Calculated properties

α-cristobalite SiO2(101) surface with 4.9 single silanol groups per nm², band of the bend of OH bonded to Hf and Si (one mode per cell) at the reacting site after the step O-HfCl3* + MeOH → O-HfCl2(OMe)* + HCl (earlier: HfCl4 binds at O-H and loses Cl as HCl), 1.6 nm² cell / rev-vdW-DF2 (remark: not checked against measurements; the product may have lower forms) / integrated IR absorption intensity per cell, polarised along the surface normal: 150 km/mol
4H-carborundum, P_Si-Be_Si, 4H polytype, charge 0, spin 1/2, on the hexagonal site of Si and the quasi-cubic site of Si, about C1 symmetry, nucleus: Si with 4 C at 1.86 to 1.90 Å, 1.86 Å from the atom with the most spin, the 3rd highest in isotropic coupling's size of 3 such / HSE (remark: the isotropic part lacks core polarization) / ²⁹Si principal hyperfine coupling constant (smallest in magnitude): 24.7 MHz / intermediate-magnitude principal value of the ²⁹Si hyperfine tensor: 25.0 MHz / ²⁹Si A-tensor eigenvalue of greatest magnitude: 26.3 MHz
an O vacancy with added S near the interface of amorphous Al2O3 on amorphous InGa3Zn2O8, 0.7 Å into the amorphous Al2O3 from interface 1 / r²SCAN (remark: one site in one model; the passivant doesn't stay bonded at the defect; the defect moves or rebonds away from this site; includes a wider rearrangement of the stack; an unsure charge correction; its depth differs with its charge; the same calculation in HSE06 missed its lab check) / Fermi level above the amorphous InGa3Zn2O8 VBM at which charge states +6 and +2 have equal formation energy: 0.76 eV
VSi2 [P6222], interstitial S, most stable site, S next to 4 Si and 4 V, S taken from S2 gas / r²SCAN (remark: not checked against measurements) / dissolution energy neglecting zero-point vibrations: 4.76 eV / E_sol (with ZPE): 4.80 eV
homogeneous gas-phase protolytic reaction between ScCl3 and CH3CH2OH producing Sc(CH3CH2O)Cl2 and HCl / collision-limit rate theory on PW6B95-D3(BJ)//ωB97X-D3(BJ) (remark: the same calculation in ωB97M-V missed its lab check on rates; no saddle was found, and the real rate may be far lower; the pair may be trapped as a complex) / upper bound on log10 k_HPL at 100 °C (k in cm³/molecule/s): -10.7 / upper bound on log10 k_HPL at 200 °C (k in cm³/molecule/s): -10.5 / upper bound on log10 k_HPL at 300 °C (k in cm³/molecule/s): -10.3 / upper bound on log10 k_HPL at 400 °C (k in cm³/molecule/s): -10.2
otherwise clean AlSb(110) surface, reaction PH3(g) + Cl* → PH2* + HCl(g) (exchange with a surface group; the molecule's H atom bonds to the surface group's Cl atom, and the rest of the molecule stays on the surface) at a surface Al atom, a neighbouring Sb bears H, 1.61 nm² cell / ωB97M-V//r2SCAN+rVV10 (remark: not checked against measurements; no saddle was found) / activation energy with respect to the adsorbed reactant: 2.28 eV
one H2O molecule on free-standing graphene with a six-atom hole (one ring), in its physisorption well / r2SCAN+rVV10 (remark: the molecule can also react with the sheet) / largest sheet-atom displacement: 0.02 Å / M_tot (spin): 0.00 μ_B / magnitude of the largest atomic moment opposing the main one, in its PAW sphere: 0.58 μ_B / largest site-projected magnetic moment, absolute value within its PAW sphere: 0.58 μ_B
polar Pca2₁ HfO2 containing Gd on 12.5% of cation sites together with compensating O-site vacancies on 3.12% of O sites, (111) film at -2% biaxial strain, one quasi-random Hf28Gd4O62 cell, uniform polarization reversal with oxygen crossing the cation planes, through Pbcm / r2SCAN+rVV10 (remark: 4f levels left out) / cell volume per cation at the saddle point: 32.93 Å³ / calculated VBM–CBM gap (at the transition state): 3.68 eV
Mg3CdTe4 [P-43m], Ni on Cd's site, an ordered alloy / HSE (remark: this method missed its lab check on levels) / zero-phonon line for hole capture in charge state -1: 1.66 eV / Franck-Condon shift d_FC for capture of a hole by a center of charge -1: 0.20 eV / average phonon energy ⟨ħω⟩ for hole trapping at a defect of charge -1: 30 meV / lower bound to the Huang-Rhys S factor for hole capture at a centre in charge state -1: 6.5 / classical hole capture barrier (q = -1): 2.72 eV / E_em (radiative h⁺ capture, initial charge -1): 1.46 eV
Fe monomer on monolayer MoTe2 / rev-vdW-DF2 (remark: the same calculation in r2SCAN+rVV10 missed its lab check on barriers; assumes that the spin changes freely along the path) / ΔE_hop, easy direction: 0.836 eV
MgZnO2 (Pmc21) with Mo on 6.25% of the Zn sites (1.3×10²¹ cm⁻³), ordered alloy, periodic array of neutral dopants, at the undoped r2SCAN lattice, site symmetry 1, no spin-orbit coupling / HSE06 on r2SCAN geometries (remark: not checked against measurements; another form is close in energy, and other methods may prefer it) / Mo d-band center (majority spin, in the conduction band) relative to the valence band maximum: 5.67 eV / lower edge of the majority-spin Mo d band in the conduction band relative to the VBM: 5.65 eV / E_top − E_VBM of the majority-spin Mo d resonance in the conduction band: 5.70 eV / percent occupancy of the majority-spin Mo d resonant level in the conduction band: 0.0 % / fraction on Mo of the Mo d level in the majority-spin conduction band: 62 %
antimonselite (antimony(III) selenide), Al_i / r2SCAN+rVV10 / net atomic charge of Al from Bader analysis, defect charge state +3: 2.24 e / net atomic charge of Al from Bader analysis, defect charge state +1: 2.13 e
cadmium(II) telluride, Ni_Cd, net spin 2 μB at charge 0 and 1 μB at charge -1 / r²SCAN (remark: such barriers missed their lab check, and real ones can be far lower) / classical barrier to electron trapping by the defect in charge state 0, from configuration-coordinate curves: 0.00 eV / Marcus activation energy for electron capture by the defect in charge state 0: 0.00 eV / Marcus activation energy for hole capture by the defect in charge state -1: 1.16 eV
chlorine-on-oxygen substitutional defect in InGaZnO4 (amorphous), at an O site originally bonded to Ga at 1.89 Å, Ga at 1.89 Å, In at 2.20 Å / HSE (remark: a learned potential made the glass; not checked against measurements; one site in one model) / Fermi level, counted upwards from the conduction band minimum, at which the ion takes two electrons and parts into a neutral O vacancy and a distant ion (charge +1): 0.22 eV
HfSiO4 [I41/amd], La on Hf's site next to a vacancy of O, charge +2, spin 1/2, about C1 symmetry, nucleus: Si with 4 O at 1.61 to 1.65 Å, 2.88 Å from the atom with the most spin / PBEsol on HSE06 geometries (remark: the defect's images may have set the spin's place) / local spin population from Voronoi analysis: -0.001 electrons
an extra Rh atom in amorphous Si2N2O, charge +2, Fermi level at mid-gap, mean over cells' lowest sites / PBEsol on r2SCAN geometries (remark: not checked against measurements; a learned potential made the glass; the guest binds to a flaw of the glass in some cells) / insertion energy relative to bulk Rh: 4.96 eV / solution energy with a gas-phase Rh atom as reference: -1.71 eV